Calculated properties

* ZnAlGaSe4 [I-4]: PBE density 4.543 g/cm³, mean distance to the nearest neighbour 2.441 Å, lattice constant a 5.620 Å, lattice constant c 11.06 Å, mean distance from Al to its 4 nearest neighbours 2.428 Å, mean distance from Ga to its 4 nearest neighbours 2.453 Å
* Ba4Sn2TiNbO12 [I4/mmm]: PBE density 6.452 g/cm³, mean distance to the nearest neighbour 2.210 Å, lattice constant a 5.885 Å, lattice constant c 16.64 Å, mean distance from Ti to its 6 nearest neighbours 2.050 Å, mean distance from Nb to its 6 nearest neighbours 2.036 Å
* AlGaZnO4 [R3m]: LDA density 5.330 g/cm³, mean distance to the nearest neighbour 1.908 Å, mean distance from Al to its 6 nearest neighbours 2.002 Å
* KNaSb2O6 [R3]: r2SCAN density 4.637 g/cm³, mean distance to the nearest neighbour 2.084 Å, lattice constant a 5.366 Å, lattice constant c 17.30 Å, mean distance from Na to its 6 nearest neighbours 2.582 Å, mean distance from K to its 6 nearest neighbours 2.646 Å
* HfSnTe4 [P2/m]: r²SCAN+D3(BJ) density 6.926 g/cm³, mean distance to the nearest neighbour 2.891 Å, lattice constant a 6.712 Å, lattice constant b 3.963 Å, lattice constant c 7.280 Å, β of the conventional cell 90.01 °
* Mg2Hg2Se3S [Fmm2]: PBEsol density 5.618 g/cm³, mean distance to the nearest neighbour 2.525 Å, lattice constant a 8.513 Å, lattice constant b 8.515 Å, lattice constant c 11.72 Å, mean distance from S to its 4 nearest neighbours 2.508 Å
* Li5Mg [P-62m]: PBE density 0.810 g/cm³, mean distance to the nearest neighbour 3.045 Å, lattice constant a 5.276 Å, lattice constant c 5.017 Å, mean distance from Mg to its 12 nearest neighbours 3.055 Å, mean distance from Li to its 12 nearest neighbours 3.055 Å
* NbSbO5 [Cmc21]: PBEsol density 4.916 g/cm³, mean distance to the nearest neighbour 1.949 Å, lattice constant a 3.857 Å, lattice constant b 10.40 Å, lattice constant c 9.921 Å, mean distance from Sb to its 6 nearest neighbours 2.004 Å
* Ga4P3N [P-43m]: PBEsol density 4.552 g/cm³, mean distance to the nearest neighbour 2.154 Å, lattice constant a 5.202 Å, mean distance from P to its 4 nearest neighbours 2.328 Å, mean distance from N to its 4 nearest neighbours 2.049 Å
* HfZrTi2Ge2Si6 [C2]: r2SCAN density 6.016 g/cm³, mean distance to the nearest neighbour 2.608 Å, lattice constant a 8.804 Å, lattice constant b 8.555 Å, lattice constant c 4.978 Å, β of the conventional cell 90.00 °
* HfZrTi2O8 [P2]: PBEsol density 5.390 g/cm³, mean distance to the nearest neighbour 1.946 Å, lattice constant a 5.467 Å, lattice constant b 5.481 Å, lattice constant c 5.745 Å, β of the conventional cell 118.0 °
* In6Ga6TeS2Se9 [P31m]: PBE+D3(BJ) density 5.127 g/cm³, mean distance to the nearest neighbour 2.554 Å, lattice constant a 6.727 Å, lattice constant c 16.61 Å, mean distance from S to its 3 nearest neighbours 2.520 Å, mean distance from Te to its 3 nearest neighbours 2.802 Å